First-principles data

Compound, Space group, System, Functional, Result, measured
CaVO2, R-3m, -, r2SCAN+rVV10, density 4.50 g/cm³; energy above competing phases 32 meV/atom; cohesive energy 5.98 eV/atom, -
Y15VO18(O2)7, Cm, no spin, r2SCAN, density 5.13 g/cm³; cohesive energy 6.45 eV/atom, -
Ca12V7MoO32, P1, -, r2SCAN, density 3.62 g/cm³; energy above competing phases 16 meV/atom; cohesive energy 6.00 eV/atom, -
MnIr3Al4, Pmmm, -, r2SCAN, density 11.41 g/cm³; energy above competing phases 59 meV/atom; cohesive energy 5.71 eV/atom; states at Fermi level 0.32 per eV per atom, -
2H-CuGaO2, P63/mmc, -, r2SCAN, density 6.30 g/cm³; energy above competing phases -12 meV/atom; cohesive energy 4.61 eV/atom, CuGaO2 (R-3m): density 6.034 g/cm³ (X-ray)
AgZnInTe3, C2221, -, r2SCAN+rVV10, density 5.88 g/cm³; energy above competing phases 10 meV/atom; cohesive energy 2.89 eV/atom, -
3R-NbS2, R3m, -, r2SCAN+rVV10, density 4.40 g/cm³; energy above competing phases 0 meV/atom, "density 4.4 g/cm³ (rhombohedral, 298 K)"
ScCuSn, P63mc, -, r2SCAN+rVV10, density 6.67 g/cm³; energy above competing phases 12 meV/atom; cohesive energy 4.55 eV/atom; states at Fermi level 0.15 per eV per atom, -